Task: estimate the transition-state theory on RPBE//r²SCAN+rVV10 result for the reaction O-HfI3* + NH3 → O-HfI2(NH2)* + HI (co-reactant's ligand exchange; following O-H* + HfI4 → O-HfI3* + HI; the grafted Hf is bonded to one O and one OH of the surface) on α-cristobalite SiO$_2$(101) surface with a single-silanol density of 4.9 nm⁻² (1.63 nm² supercell) (remark: r2SCAN+rVV10 missed its lab check on barriers; a lower path may exist; the products lie above the transition state).
Answer: log10 of the rate of crossing the barrier in s⁻¹ (from the gas at 1 Torr, per free site, 200 °C) -7.4, log10 of the rate of crossing the barrier in s⁻¹ (from the gas at 1 Torr, per free site, 300 °C) -5.9, log10 of the rate of crossing the barrier in s⁻¹ (from the gas at 1 Torr, per free site, 400 °C) -4.7, log10 of the rate constant of crossing the barrier in s⁻¹ (from the adsorbed state, 100 °C) -7.2, log10 of the rate constant of crossing the barrier in s⁻¹ (from the adsorbed state, 200 °C) -3.1 and log10 of the rate constant of crossing the barrier in s⁻¹ (from the adsorbed state, 300 °C) -0.3

Q: What does transition-state theory on rev-vdW-DF2//r²SCAN+rVV10 give for the etch step (*Si)(*SiH)2Si(OH) + H2O(g) → (*Si)(*SiH)Si(OH)2 + *SiH2 (H2O breaking the Si-Si chain bond) on Si(110), with one H on each top Si atom (1.25 nm² cell) (remark: r2SCAN+rVV10 missed its lab check on barriers)?
A: The log10 of the rate of crossing the barrier in s⁻¹ (from the gas at 1 Torr, per free site, 25 °C) is -25.8, the log10 of the rate of crossing the barrier in s⁻¹ (from the gas at 1 Torr, per free site, 250 °C) is -13.8, the log10 of the rate of crossing the barrier in s⁻¹ (from the gas at 1 Torr, per free site, 600 °C) is -7.3, the log10 of the rate constant of crossing the barrier in s⁻¹ (from the adsorbed state, 25 °C) is -21.3, the log10 of the rate constant of crossing the barrier in s⁻¹ (from the adsorbed state, 250 °C) is -7.5 and the log10 of the rate constant of crossing the barrier in s⁻¹ (from the adsorbed state, 600 °C) is -0.1.

Q: What does transition-state theory on HSE06-D3(BJ)//r²SCAN+rVV10 with a ωB97M-V cluster correction give for the reaction GeCl2(g) + H* → GeHCl2* (insertion in a surface bond) at a surface Ge atom next to Ge on H-terminated Si(001)-(2×1) (cell area 2.36 nm²) (remark: not checked against measurements)?
A: The log10 of the rate of crossing the barrier in s⁻¹ (from the gas at 1 Torr, per free site, 400 °C) is -4.4, the log10 of the rate of crossing the barrier in s⁻¹ (from the gas at 1 Torr, per free site, 600 °C) is -3.0, the log10 of the rate of crossing the barrier in s⁻¹ (from the gas at 1 Torr, per free site, 800 °C) is -2.1, the log10 of the rate of crossing the barrier in s⁻¹ (from the gas at 1 Torr, per free site, 1000 °C) is -1.5, the log10 of the rate constant of crossing the barrier in s⁻¹ (from the adsorbed state, 400 °C) is 3.0 and the log10 of the rate constant of crossing the barrier in s⁻¹ (from the adsorbed state, 600 °C) is 5.2.